optPBE-vdW run on Lu-Ni-In compound Lu2Ni2In (P4/mbm, No. 127), (100) slab, 10.8 Å thick layer (remark: doubtful) finished: electronic DOS in a window of about ±0.2 eV centered on the Fermi energy = 0.668 states/eV per atom
GGA-PBEsol run on YRhBi2 (P4/nmm), (100) surface, 4.5 Å film finished: electronic DOS in a window of about ±0.2 eV centered on the Fermi energy = 0.313 states/eV per atom
HSE run on TiNiSi-type TiPtGe, (010) slab, 7.7 Å thick layer finished: electronic DOS in a window of about ±0.2 eV centered on the Fermi energy = 0.411 states/eV per atom
vdW-DF3-opt1 run on RhSb (Pnma), (001) surface, 6.3 Å film finished: electronic DOS in a window of about ±0.2 eV centered on the Fermi energy = 0.428 states/eV per atom
AM05 run on strontium titanium oxide Sr3Ti2O6 (I4/mmm, No. 139), (101) slab, 3.8 Å thick layer finished: electronic DOS in a window of about ±0.2 eV centered on the Fermi energy = 1.097 states/eV per atom
r²SCAN+rVV10 run on V-W-Pd compound VWPd4 (P4/mmm, No. 123), (101) slab, 10.6 Å thick layer finished: electronic DOS in a window of about ±0.2 eV centered on the Fermi energy = 0.768 states/eV per atom
LDA run on Ru-Rh compound RuRh3 (P63/mmc, No. 194), (0001) slab, 8.6 Å thick layer finished: electronic DOS in a window of about ±0.2 eV centered on the Fermi energy = 1.519 states/eV per atom
r²SCAN run on lanthanum nickel silicide La2Ni3Si2 (C2/m, No. 12) finished: electronic DOS in a window of about ±0.2 eV centered on the Fermi energy = 0.682 states/eV per atom
TM run on lanthanum zirconium silicide LaZrSi (P4/nmm, No. 129), (100) slab, 4.3 Å thick layer finished: electronic DOS in a window of about ±0.2 eV centered on the Fermi energy = 1.621 states/eV per atom
r²SCAN run on Ir2Cu3Al3 (P3m1) finished: electronic DOS in a window of about ±0.2 eV centered on the Fermi energy = 0.310 states/eV per atom
r²SCAN run on bct Sn (I4/mmm, No. 139), (001) slab, 11.8 Å thick layer (remark: doubtful) finished: electronic DOS in a window of about ±0.2 eV centered on the Fermi energy = 0.589 states/eV per atom
HSE run on Sc5As4S (I4/m, No. 87), (110) slab, 12.0 Å thick layer finished: electronic DOS in a window of about ±0.2 eV centered on the Fermi energy = 0.179 states/eV per atom
HSE run on Ta-Mo-Ni-Al compound TaMoNiAl (F-43m, No. 216), (110) slab, 6.5 Å thick layer finished: electronic DOS in a window of about ±0.2 eV centered on the Fermi energy = 0.541 states/eV per atom
LDA run on La-Y-Pd-Cu compound LaYPdCu (F-43m, No. 216), (110) slab, 10.0 Å thick layer (remark: doubtful) finished: electronic DOS in a window of about ±0.2 eV centered on the Fermi energy = 0.797 states/eV per atom
GGA-PBEsol run on Ru-Rh-Co compound RuRh3Co2 (P3m1, No. 156) finished: electronic DOS in a window of about ±0.2 eV centered on the Fermi energy = 1.234 states/eV per atom, spin polarisation near the Fermi level = -3.18 %, Hill shear modulus = 127.4 GPa, E_Hill = 331.2 GPa, elastic tensor component C11 = 485.4 GPa, elastic tensor component C12 = 176.4 GPa
r²SCAN run on TiCoNiZn (I-4m2), (100) surface, 7.7 Å film finished: electronic DOS in a window of about ±0.2 eV centered on the Fermi energy = 0.749 states/eV per atom
HSE12s run on ZrCoC (P-62m), (10-10) surface, 5.1 Å film finished: electronic DOS in a window of about ±0.2 eV centered on the Fermi energy = 0.296 states/eV per atom, maximum local spin moment = 2.319 μ_B
HSE run on Zr4In2N (I41/amd), (001) surface, 13.8 Å film finished: electronic DOS in a window of about ±0.2 eV centered on the Fermi energy = 0.549 states/eV per atom
HSE run on Mg-Ag-Ga compound Mg4AgGa5 (P4/mmm, No. 123), (110) slab, 4.2 Å thick layer (remark: doubtful) finished: electronic DOS in a window of about ±0.2 eV centered on the Fermi energy = 0.308 states/eV per atom
r²SCAN run on Pt6Ge3Si (Amm2, No. 38), (010) slab, 5.2 Å thick layer finished: electronic DOS in a window of about ±0.2 eV centered on the Fermi energy = 0.390 states/eV per atom
HISS run on Ir-Cu-Ga compound Ir4CuGa3 (I4/mmm, No. 139), (100) slab, 4.2 Å thick layer finished: electronic DOS in a window of about ±0.2 eV centered on the Fermi energy = 0.531 states/eV per atom
BEEF-vdW run on La3Cu (Pnma), (100) surface, 3.5 Å film finished: electronic DOS in a window of about ±0.2 eV centered on the Fermi energy = 2.266 states/eV per atom
GGA-PBEsol run on Ta-Ru compound Ta2Ru (I4/mmm, No. 139), (001) slab, 9.7 Å thick layer finished: electronic DOS in a window of about ±0.2 eV centered on the Fermi energy = 1.352 states/eV per atom
HSE run on cementite-type Cr3C, (001) slab, 6.7 Å thick layer finished: electronic DOS in a window of about ±0.2 eV centered on the Fermi energy = 0.297 states/eV per atom
GGA-PBEsol run on Y-Fe-Ag compound Y3FeAg (P21/m, No. 11), (010) slab, 5.7 Å thick layer finished: electronic DOS in a window of about ±0.2 eV centered on the Fermi energy = 0.929 states/eV per atom
LDA run on lanthanum nickel telluride La5NiTe2 (Pbam, No. 55), (010) slab, 6.3 Å thick layer finished: electronic DOS in a window of about ±0.2 eV centered on the Fermi energy = 1.301 states/eV per atom
HSE run on Cu-Al compound CuAl5, (110)-cut slab, ~9 Å slab cut parallel to the {111} planes of the cubic parent structure (remark: doubtful) finished: electronic DOS in a window of about ±0.2 eV centered on the Fermi energy = 0.354 states/eV per atom
v2-sregTM run on Ti-Mo-Al compound Ti2Mo6Al (C2/m, No. 12), (110) slab, 8.3 Å thick layer finished: electronic DOS in a window of about ±0.2 eV centered on the Fermi energy = 1.009 states/eV per atom
r²SCAN run on niobium platinum germanide NbPtGe (Pnma, No. 62), (001) slab, 3.7 Å thick layer finished: electronic DOS in a window of about ±0.2 eV centered on the Fermi energy = 0.735 states/eV per atom
MVS run on Hf2Ir (I4/mmm), (001) surface, 20.8 Å film finished: electronic DOS in a window of about ±0.2 eV centered on the Fermi energy = 0.540 states/eV per atom
r²SCAN-L run on Au-Sn-Bi compound AuSnBi (F-43m, No. 216) (remark: doubtful) finished: electronic DOS in a window of about ±0.2 eV centered on the Fermi energy = 0.398 states/eV per atom
vdW-DF run on La-Ag-In compound La3Ag3In (P-1, No. 2), (010) slab, 11.2 Å thick layer finished: electronic DOS in a window of about ±0.2 eV centered on the Fermi energy = 1.164 states/eV per atom